DFT results

## triclinic Se2S (space group P1), under biaxial strain of -3.6% in the (001) plane
HSE06+D3 results
maximum distance from S to its first-shell neighbors: 2.188 Å
εzz (z normal to the (001) plane): 2.273 %

## monoclinic WNb3S7Te (space group Pm), under 3 GPa
r2SCAN+rVV10 results
maximum distance from S to its first-shell neighbors: 2.483 Å
dilatation ΔV/V: -5.556 %

## trigonal Ge5SnS5Se (space group P3m1), under 6 GPa
DFT-PBEsol results
remark: doubtful
maximum distance from S to its first-shell neighbors: 2.770 Å

## triclinic C18H12N2S2 (space group P-1), under 2 GPa
r2SCAN+D3(BJ) results
maximum distance from S to its first-shell neighbors: 1.661 Å
dilatation ΔV/V: -10.00 %

## orthorhombic Pb3CdSSe3 (space group Imm2), [100] axis strained uniaxially by +2%
r2SCAN+rVV10 results
maximum distance from S to its first-shell neighbors: 2.934 Å
⟨ε⊥⟩: -0.503 %

## monoclinic C20H8S2 (space group P21/c), under 2 GPa
HSE06+D3 results
maximum distance from S to its first-shell neighbors: 1.754 Å
dilatation ΔV/V: -11.09 %

## monoclinic C26H10F4S4 (space group P21/c), under 0.5 GPa
r2SCAN+D3(BJ) results
maximum distance from S to its first-shell neighbors: 1.760 Å
dilatation ΔV/V: -3.402 %

## monoclinic Ag2Ta2Se5S (space group Cm), [010] axis strained uniaxially by -2%
DFT (r2SCAN) results
maximum distance from S to its first-shell neighbors: 2.701 Å
⟨ε⊥⟩: 0.430 %